r2SCAN run on CdBr2 in Pnnm finished: density = 5.12 g/cm³, energy above competing phases = 47 meV/atom, cohesive energy = 2.26 eV/atom; vs measured: CdBr2 (C19, R-3m): density 5.192 g/cm³; CdBr2 (R-3m): cohesive energy 2.25 eV per atom (heats of formation)
r2SCAN+rVV10 run on CsSr2GdTe4 in I4/mmm, No. 139 finished: net magnetic moment = 0.00 μB/atom